Computed values

GGA-PBE gives Ti5Al2C3 [R-3m] (-1% uniaxial strain along [1-100]) a theoretical band gap E_g of 0.00 eV.

HSEsol predicts that CsNbSe3 [Pm-3m] has a theoretical band gap E_g of 0.00 eV.